DFT results

Calculations on an added carbon atom in amorphous Ta50N32O18 (mean of the supercells, without zero-point correction) with RPBE on rescaled r2SCAN geometries (remark: not checked against measurements; a cell of the glass isn't fully settled; the settled glass's own saddles weren't calculated, which makes the barrier unsure; leaves out a cell with no converged saddle; for H in metallic glasses such barriers are mostly above the measured ones; a learned potential made the glass) yield a permeation activation energy E_perm per atom, with bulk diamond as carbon reference of 2.28 eV.
With PBEsol on rescaled r2SCAN geometries, we obtain for an added fluorine atom in amorphous Ta36Si14N50 (mean of the supercells, without zero-point correction) (remark: not checked against measurements; a cell of the glass isn't fully settled; the settled glass's own saddles weren't calculated, which makes the barrier unsure; for H in metallic glasses such barriers are mostly above the measured ones; a learned potential made the glass) a permeation activation energy (per atom, referenced to gas-phase F2) of -1.37 eV.
With PBEsol on rescaled r2SCAN geometries, we obtain for an added hydrogen atom in amorphous W2C (highest transition state along the easiest infinite diffusion path in a single cell, W neighbor distances 1.76/1.78/2.08 Å, no ZPVE) (remark: not checked against measurements; for H in metallic glasses such barriers are mostly above the measured ones; a learned potential made the glass) a permeation activation energy (per atom, referenced to gas-phase H2) of 0.65 eV and a diffusion activation energy ED of 0.83 eV.
Calculations on an extra O atom in amorphous Ni50Ta50 (in one cell, at the highest saddle of the easiest endless path, with nearby atoms Ni 1.94, Ta 1.98, Ta 2.00 Å away, without zero-point energy) with PBEsol on rescaled r2SCAN geometries (remark: not checked against measurements; for H in metallic glasses such barriers are mostly above the measured ones; a learned potential made the glass) yield an Ea per atom for permeation from triplet O2(g) of -1.93 eV and a diffusion activation energy ED of 1.83 eV.